Calculated properties

| Crystal | Space group | System | Functional | Remark | Result |
|---|---|---|---|---|---|
| monoclinic Ba2BiTaO6 | P21/c | - | MACE-MPA-0+D3(BJ) (machine-learned potential) | - | formation energy -2.67 eV per atom |
| orthorhombic HfZrN2 | Pmmn | - | DFT (PBEsol) | - | density of states within about 0.2 eV of the Fermi level 0.265 states/eV per atom |
| Ga5Sb4Bi | I-4m2 | on the lattice of In5Sb4Bi | DFT (PBEsol) | doubtful | density of states within about 0.2 eV of the Fermi level 0.120 states/eV per atom |
| VCo2Al | Fm-3m | - | MACE-MPA-0 (machine-learned potential) | - | longitudinal speed of sound in a polycrystal 6.225 km/s; transverse speed of sound in a polycrystal 2.697 km/s; elastic Debye temperature 397.7 K |